DFT results

Ni$_6$InSn intermetallic (P$\bar{6}$m2), u: 5.0 by PBEsol+Gutzwiller with U = 5 eV => DFT+Gutzwiller mass renormalization 1.07, Sommerfeld coefficient γ per formula unit in the Gutzwiller approximation 7.8 mJ/(mol K²), single-axis root-mean-square local moment of the most magnetic atom in the Gutzwiller approximation 0.94 μB
Ni2H (P-3m1) by PBEsol+Gutzwiller => DFT+Gutzwiller mass renormalization 1.19, Sommerfeld coefficient γ per formula unit in the Gutzwiller approximation 7.8 mJ/(mol K²), single-axis root-mean-square local moment of the most magnetic atom in the Gutzwiller approximation 0.97 μB